DFT results

Formula, Case, Theory, "Activation energy for silver migration by the vacancy mechanism along the most favourable path, calculated with HSE06 [eV]"
kesterite Ag₂ZnSiSe₄, "ion: Ag, by: vacancy, directions: 1", "a search for hops corrected in HSE06 (with a learned potential, which alone relaxed some or all structures)", 0.36